DFT results

| compound | space group | case | functional | result |
|---|---|---|---|---|
| B20 RuGe | - | In_Ge, at the chemical potential limit most favorable to the defect | r2SCAN with HSE06 band edges | ΔH_f (E_F = E_VBM + E_g/2) 0.81 eV |
| C22H18CuLu2N2O18(001) | P-1 | top layer H (out of HO), then O (out of HO) and CO | r2SCAN+rVV10 | H surface-atom displacement along the outward normal, referenced to the slab center 0.43 Å |